hexagonal Mg$_3$Y$_3$AgZn$_2$ (10$\bar{1}$0) (P$\bar{6}$2m, hexagonal), 19.4 Å thick film by LDA -> work function 2.64 eV
orthorhombic MgCoAs (010) (Pnma, orthorhombic), 5.9 Å thick film by PBEsol -> work function 4.20 eV
tetragonal PtGaSi (101) (P4/nmm, tetragonal), 10.1 Å thick film by HSE06 -> work function 4.84 eV
tetragonal Pd$_5$SnSe$_2$ (I4/mmm, tetragonal), atomically thin sheet, 1L by r2SCAN -> work function 5.01 eV
tetragonal MoAlSb (100) (I4mm, tetragonal), 8.6 Å thick film by LDA -> work function 4.57 eV
rhombohedral Mo$_2$CoNiSi$_2$ (11$\bar{2}$0) (R3m, rhombohedral), 7.7 Å thick film by LDA -> work function 4.96 eV
cubic NiSb$_2$ (nickel diantimonide) (Pa$\bar{3}$, cubic), (001)-oriented surface, 12.4 Å thick film by HSE12s -> work function 4.00 eV
tetragonal ZrPd$_4$Zn$_5$ (110) (P4/mmm, tetragonal), 8.7 Å thick film by r2SCAN -> work function 4.47 eV
monoclinic Ta$_2$RuPt (001) (C2/m, monoclinic), 14.5 Å thick film by PBEsol -> work function 4.36 eV
tetragonal CaMnIrGe$_2$ (100) (I$\bar{4}$m2, tetragonal), 4.0 Å thick film by r²SCAN+rVV10 -> work function 3.66 eV
hexagonal ZrAuGa (11$\bar{2}$0) (P6$_3$mc, hexagonal), 4.4 Å thick film by PBEsol -> work function 4.55 eV
tetragonal Y$_2$Pd$_2$Au (100) (P4/mbm, tetragonal), 7.4 Å thick film by rMS-RPBEl -> work function 3.05 eV
La$_2$Au$_4$Ag$_3$, (001)-oriented slab, thickness ≈ 7 Å, indices referred to the ordered cell by HSE06 (remark: doubtful) -> work function 3.72 eV
monoclinic AgAs$_2$ (001) (P2$_1$/c, monoclinic), 3.9 Å thick film by r2SCAN -> work function 5.08 eV
V3Ag2 (I4/mmm), (110) surface, 8.5 Å film by HSE06 -> work function 4.22 eV
CrPd$_3$Cu$_3$, (0001)-oriented slab, slab thickness of about 11 Å, indexed in the ordered cell, Cr atoms nearest the surface replaced with Mn by PBEsol -> work function 4.94 eV
hexagonal ScTiIr (10$\bar{1}$0) (P$\bar{6}$2m, hexagonal), 3.8 Å thick film by LDA -> work function 2.44 eV
monoclinic Y$_6$AsN$_2$S$_2$ (110) (C2/m, monoclinic), 15.9 Å thick film by PBEsol -> work function 2.77 eV
Ag2Cu3Al8 (Cmmm), (110) surface, 6.8 Å film by r2SCAN -> work function 4.47 eV
TaRh$_3$, (111)-oriented slab, thickness ≈ 11 Å by HSE06 -> work function 4.85 eV
CaYO4 (Cm), (010) surface, 3.7 Å film by LDA -> work function 4.88 eV
Zr4Zn2S (C2/m), (100) surface, 8.9 Å film by HSE06 -> work function 3.63 eV
hexagonal Mn$_5$Ir (10$\bar{1}$0) (P$\bar{6}$2m, hexagonal), 11.3 Å thick film by PBEsol -> work function 4.40 eV
YNi2B2C (I4/mmm), (100) surface, 7.0 Å film by r2SCAN -> work function 4.07 eV